Simulation summary

formula & space group & method & remark & ΔE$_f$ [eV atom⁻¹] \\
\hline
Ba$_2$Au & R-3m, rhombohedral & PBEsol & doubtful: two programs disagree under PBEsol & -0.47 \\
RbNaZnO$_2$ & I4mm, tetragonal & r2SCAN & - & -1.32 \\
LiHfNO & P-6m2 & LDA & - & -2.38 \\
In2Ga3AsSb4 & R3m & AM05 & doubtful: it includes the strain energy of another functional's geometry & -0.13 \\